[r2SCAN meta-GGA] MgPd7Sb2 (I4/mmm): bulk elastic modulus = 136 GPa
[r2SCAN meta-GGA] SrNiSi (P213): bulk elastic modulus = 75 GPa
[r2SCAN meta-GGA] Cu1 Si2 Ti1 (P4/nmm, no. 129): bulk elastic modulus = 141 GPa
[r2SCAN meta-GGA] La2MgNi3Sn4 (P-4m2): bulk elastic modulus = 87 GPa
[r2SCAN meta-GGA] Al1 Au1 Ga2 La1 (Imm2, no. 44): bulk elastic modulus = 91 GPa
[r2SCAN meta-GGA] HfZrNb2Ge2 (I4mm): bulk elastic modulus = 155 GPa
[r2SCAN meta-GGA] Mg1 Rh2 (P63/mmc, no. 194): bulk elastic modulus = 169 GPa
[r2SCAN meta-GGA] Nb5Ga (Cmmm): bulk elastic modulus = 171 GPa